a Cu2GeTe3 (010)/hexagonal CdS (11-20) Schottky contact was studied in r²SCAN+rVV10 with HSE06 band edges (remark: this method failed a lab check: a barrier's change between two metals on one substrate), where its n-type Schottky barrier height equals 0.40 eV and its p-type Schottky barrier height equals 1.79 eV.

P in place of Ge or Si at the interface of NiSi0.5Ge0.5(10-1) on Si0.5Ge0.5(111) (1.88×10¹⁴ per cm²) was studied in r2SCAN (remark: an idealized interface; this method failed its lab check), where its electron barrier height equals 0.40 eV and its Schottky barrier height for holes equals 0.20 eV.

Within r²SCAN with HSE06 band edges, the NbN/4H-SiC (0001) interface (remark: this method failed its lab check) is found to have an n-type Schottky barrier height of 1.35 eV and a p-type Schottky barrier height of 1.79 eV.

Pmmn RuB2(100) on Fm-3m Mg2Ge(111) was studied in r²SCAN+rVV10 with HSE06 band edges (remark: this method failed a lab check: a barrier's change between two metals on one substrate), where its n-type Schottky barrier height equals -0.29 eV and its p-type Schottky barrier height equals 0.71 eV.

the YIn3/AlN (0001) interface was studied in r²SCAN with HSE06 band edges (remark: this method failed its lab check), where its n-type Schottky barrier height equals 2.36 eV and its p-type Schottky barrier height equals 3.25 eV.

a Ba (110) coating on KBr (110) was studied in r²SCAN+rVV10 with HSE06 band edges, where its n-type Schottky barrier height equals 0.59 eV.

Within r²SCAN+rVV10 with HSE06 band edges, Fd-3m Pd13Te3(100) on Fm-3m SrS(100) (remark: this method failed a lab check: a barrier's change between two metals on one substrate) is found to have an n-type Schottky barrier height of 1.48 eV and a p-type Schottky barrier height of 1.94 eV.

Within r²SCAN with HSE06 band edges, HfRh on O-terminated diamond(001) (remark: this method failed its lab check) is found to have an n-type Schottky barrier height of 3.33 eV and a p-type Schottky barrier height of 1.97 eV.

a hexagonal YSi2 (11-20)/Rb2S5 (001) Schottky contact was studied in r²SCAN+rVV10 with HSE06 band edges (remark: this method failed a lab check: a barrier's change between two metals on one substrate), where its n-type Schottky barrier height equals 1.50 eV and its p-type Schottky barrier height equals 1.26 eV.

Within r²SCAN with HSE06 band edges, the RhGa/ZnO (10-10) interface (remark: this method failed its lab check) is found to have an n-type Schottky barrier height of 0.23 eV and a p-type Schottky barrier height of 2.27 eV.

Within r²SCAN with HSE06 band edges, the ZrGa2/SiGe (110) interface (remark: this method failed its lab check) is found to have an n-type Schottky barrier height of 0.58 eV and a p-type Schottky barrier height of 0.46 eV.

a RuAl (110) coating on zinc blende-structured BN (110) was studied in r²SCAN+rVV10 with HSE06 band edges, where its n-type Schottky barrier height equals 3.26 eV.

Within r²SCAN+rVV10 with HSE06 band edges, the Fe (100)/monolayer WSe2 junction (remark: this method failed a lab check: a barrier's change between two contacts, against spectra) is found to have an n-type Schottky barrier height of 0.513 eV and a p-type Schottky barrier height of 1.236 eV.

monolayer GeS on W(110) was studied in r²SCAN+rVV10 with HSE06 band edges (remark: the sheet didn't stay whole; this method failed a lab check: a barrier's change between two contacts, against spectra), where its n-type Schottky barrier height equals 1.018 eV and its p-type Schottky barrier height equals 1.382 eV.

the Fe3Si/6H-SiC (000-1) interface was studied in r²SCAN with HSE06 band edges (remark: this method failed its lab check), where its n-type Schottky barrier height equals 0.81 eV and its p-type Schottky barrier height equals 2.10 eV.

Within r²SCAN+rVV10 with HSE06 band edges, Fm-3m TiC(100) on Fm-3m SrPo(100) (remark: this method failed a lab check: a barrier's change between two metals on one substrate) is found to have an n-type Schottky barrier height of 1.60 eV and a p-type Schottky barrier height of -0.11 eV.

a CrB (010)/BaI2 (100) Schottky contact was studied in r²SCAN+rVV10 with HSE06 band edges (remark: this method failed a lab check: a barrier's change between two metals on one substrate), where its n-type Schottky barrier height equals 1.51 eV and its p-type Schottky barrier height equals 2.39 eV.

Within r²SCAN with HSE06 band edges, the NbS/Ge (111) interface (remark: this method failed its lab check) is found to have an n-type Schottky barrier height of 0.25 eV and a p-type Schottky barrier height of 0.40 eV.

the Na/c-BN (110) interface was studied in r²SCAN with HSE06 band edges (remark: this method failed its lab check), where its n-type Schottky barrier height equals 1.34 eV and its p-type Schottky barrier height equals 4.44 eV.

Within r²SCAN with HSE06 band edges, the ZrSi/Si (001) interface, with interfacial Pt (remark: this method failed its lab check) is found to have an n-type Schottky barrier height of 0.61 eV and a p-type Schottky barrier height of 0.51 eV.

Ti(0001) on NaF(110) (rock salt structure) was studied in r²SCAN+rVV10 with HSE06 band edges, where its n-type Schottky barrier height equals 1.71 eV.

P63/mmc Ho(10-11) on F-43m BAs(110) was studied in r²SCAN+rVV10 with HSE06 band edges (remark: this method failed a lab check: a barrier's change between two metals on one substrate; 4f levels left out), where its n-type Schottky barrier height equals 1.31 eV and its p-type Schottky barrier height equals 0.44 eV.

a TiSi (001)/PdS (110) Schottky contact was studied in r²SCAN+rVV10 with HSE06 band edges (remark: this method failed a lab check: a barrier's change between two metals on one substrate), where its n-type Schottky barrier height equals -0.10 eV and its p-type Schottky barrier height equals 0.98 eV.

Within r²SCAN with HSE06 band edges, the ZrAl3/4H-SiC (000-1) interface (remark: this method failed its lab check) is found to have an n-type Schottky barrier height of 2.11 eV and a p-type Schottky barrier height of 1.03 eV.